With Stillinger-Weber (force field), we obtain for ordered Hg0.375Zn0.625S0.625Se0.375 (P3m1, no. 156) (+0.5% equibiaxial strain in (0001)) an E_strain of 0.414 meV atom⁻¹ and an average in-plane stress (tensile positive) of 0.578 GPa.

With evGW@r2SCAN, we obtain for InAl5P2Sb4 (Cm) a calculated bandgap of 1.2 eV.

Calculations on Mn6FeAlO2 (Fm-3m) with GGA-PBEsol yield a volume per atom of 11 Å³ per atom.

Calculations on Sr2CuAuO4 (C2/m) with SevenNet-l3i5 (machine-learned potential) yield a modulus of rigidity (Hill average) of 31.00 GPa, an E_VRH of 82.27 GPa, a VRH Poisson's ratio of 0.327, a longitudinal acoustic velocity (polycrystalline average) of 4.277 km/s, a transverse elastic wave velocity in the polycrystal of 2.169 km/s and a θD^el of 288.8 K.

Calculations on Ca3MgSi6 (Pm, no. 6) with r²SCAN yield a formation enthalpy of -0.1 eV atom⁻¹.

With r2SCAN+D3(BJ), we obtain for C4H9NO4S (Pc) a formation enthalpy of -0.6 eV atom⁻¹.

With r²SCAN, we obtain for AgAlSe2 (Pna21, no. 33) a conduction-band effective mass of 0.16 m0.

Calculations on InGa5AsSb5 (P3m1, no. 156) (ε_[0001] = -1.2%, uniaxial) with PET-OMat-S (machine-learned potential) yield an E_strain of 1.118 meV atom⁻¹ and a uniaxial normal stress (compression negative) of -1.013 GPa.

With r2SCAN+rVV10, we obtain for SnTiMoS6 (P3m1) a volume per atom of 20 Å³ per atom.

Calculations on Sc2MnPt9 (P4/mmm, no. 123) with r2SCAN+rVV10 yield a N(E) within ~0.4 eV of EF of 0.679 states/eV per atom, a spin polarization near EF of 9.31 % and a maximum atom-resolved spin moment of 4.208 μB.

With r²SCAN, we obtain for Sr2Pd3CuBi4 (P-4m2, no. 115) a lattice parameter a of 4.782 Å, a length of lattice vector c of 11.11 Å, a ρ of 9.115 g/cm³ and an average nearest-neighbour interatomic distance of 2.906 Å.

With DFT-LDA, we obtain for TaNb2WC4 (R3m, no. 160) a N(E) within ~0.2 eV of EF of 0.347 states/eV per atom.